DFT results

- Au2WSiTe5 (P-1): r²SCAN+rVV10 formation energy -0.02 eV/atom
- Zn₂AlO₆As (Pma2, #28): r²SCAN+rVV10 net magnetic moment 0.00 μB/atom
- Mn₂O₅As (C2/c, #15): DFT (r2SCAN) density 4.47 g/cm³, energy above competing phases 50 meV/atom, cohesive energy 4.69 eV/atom
- NiFe2O4 (Pma2): r²SCAN+U density 5.30 g/cm³, energy above competing phases 20 meV/atom; vs experimental value: NiFe2O4 (inverse spinel, Fd-3m): density = 5.33 g/cm³ (powder)